DFT results

process e⁻ + Ru(CO)(N2) → Ru(N2)⁻ + CO (DEA, gas phase); ωB97M-V//ωB97X-D3(BJ) (remark: not checked against measurements; spin-contaminated); thermochemical threshold energy at 0 K: 1.39 eV
isolated slab with 6 metal-atom layers built from bulk P42/nmc ZrO2 in the (101) orientation, indexed on a 3.6 × 3.6 × 5.2 Å cell, bare, doped with 1 Ti for Zr per 45 Å² cell, dopants in the middle layers; PBEsol on r2SCAN+rVV10 geometries (remark: not checked against measurements); solution energy (taking up rutile TiO2 and giving off monoclinic ZrO2): 0.231 eV per Ti; magnitude of the change on doping in the vacuum-level step: 0.02 eV
amorphous Al2O3 with 7.2 OH per nm², MoOF4 adsorbed on a full inhibitor layer of bis(dimethylamino)dimethylsilane (bound by SiMe2(NMe2)2 + H* → SiC4H12N* + C2H7N; 1.8 per nm²), 1.11 nm² cell; HSE06-D3(BJ)//r2SCAN+rVV10 (remark: not checked against measurements; includes a rearrangement of the surface; one patch of a glass that a learned potential made; the slab has a lower form); molecular adsorption energy (negative if bound): -1.38 eV
H2O adsorbed on hydroxylated monoclinic HfO2(-111), with 2.3 terminal OH, 2.3 bridging OH and 2.3 H2O per nm², molecular adsorbate, areal density 0.76 nm⁻²; RPA@PBEsol//r2SCAN+rVV10 (remark: not checked against measurements); adsorption energy (negative if bound): -0.89 eV
SiClI3* decomposition to SiI3* + Cl* on the Si termination of C49-TiSi2(021) in the a < c < b cell setting; harmonic transition-state theory on rev-vdW-DF2 (remark: this method missed its lab check on barriers; the surface itself rearranges; an adsorbate has partly split; the path may rise further; only an estimate, as no saddle converged; further bonds break past the saddle); log10 of the backward rate constant in s⁻¹ (300 °C, per site at unit coverages): -2.8
InGaZnO4 (amorphous, quench rate = 270 K/ps), 96 O atoms, defect-free, melt-quenched sample 3; r2SCAN meta-GGA (remark: not checked against measurements; a learned potential made the glass); standard deviation over atoms of the initial-state O 1s shift: 0.42 eV; lowest initial-state O 1s binding-energy shift (relative to their mean): -1.25 eV; highest initial-state O 1s binding-energy shift (relative to their mean): 1.00 eV
gaseous Ru(C2H4)(CO)4; ωB97M-V//PBE0-D3(BJ); ground-state spin multiplicity: 1
niobium metal (Nb) [Im-3m, cubic], substitutional Ta; r2SCAN + defect scattering theory (remark: spin-orbit coupling would change it); residual resistivity in the dilute limit: 0.165 μΩ cm per at.%